DFT results

Q: What does r²SCAN on HSE06 geometries give for a C_Si-Sb_Si pair in Si (charge 0, spin 1/2, about C3v symmetry, nucleus: C with 3 Si at 1.94 Å and 1 Sb at 2.58 Å, part of the defect and with the most spin)?
A: The Voronoi spin population of the atom is 0.297 electrons.

Q: What does HSE06 give for a Fe_Hf center in monoclinic HfO2 (P21/c) (charge -2, spin 2, about C1 symmetry, nucleus: Fe with 6 O at 2.09 to 2.32 Å, part of the defect and with the most spin)?
A: The Voronoi spin population of the atom is 3.737 electrons, the site-projected net spin of s character (PAW sphere) is 0.014 electrons, the site-projected net spin of p character (PAW sphere) is 0.016 electrons and the integrated d spin density inside the atomic PAW sphere is 3.661 electrons.

Task: estimate the PBEsol on HSE06 geometries result for Mg on Si's site next to interstitial H in 4H-SiC (P63mc) (4H polytype, charge 0, spin 1/2, on the quasi-cubic site of Si, about C1 symmetry, nucleus: Mg with 1 H at 1.75 Å and 5 C at 2.00 to 2.60 Å, part of the defect, 2.07 Å from the atom with the most spin).
Answer: Voronoi spin population of the atom 0.041 electrons

Q: What does DD-PBE0 on HSE06 geometries give for a v_Ge-F_i pair in zinc-blende SiGe (F-43m) (an ordered alloy, charge -2, spin 1/2, about Cs symmetry, nucleus: Si with 1 F at 1.62 Å and 3 Si at 2.33 to 2.34 Å, part of the defect, 4.12 Å from the atom with the most spin)?
A: The Voronoi spin population of the atom is 0.002 electrons.

Q: What does r²SCAN on HSE06 geometries give for a Fe_Si center in β-Si3N4 (charge -1, spin 5/2, about Cs symmetry, nucleus: Si with 4 N at 1.68 to 1.75 Å, 3.01 Å from the atom with the most spin, mean of 3 alike)?
A: The Voronoi spin population of the atom is 0.016 electrons.

Q: What does r²SCAN on HSE06 geometries give for an As_Si-P_Si pair in quartz (SiO2) (P3221) (charge +1, spin 1/2, about C1 symmetry, nucleus: P with 4 O at 1.52 to 1.54 Å, part of the defect, 3.14 Å from the atom with the most spin) (remark: this charge is never the stable one)?
A: The Voronoi spin population of the atom is 0.007 electrons.

Task: estimate the DD-PBE0 on HSE06 geometries result for a B_Si center in N2 O1 Si2 (Cmc21) (charge +1, spin 1, about C1 symmetry, nucleus: Si with 1 O at 1.60 Å and 3 N at 1.70 to 1.82 Å, 1.82 Å from the atom with the most spin).
Answer: Voronoi spin population of the atom -0.004 electrons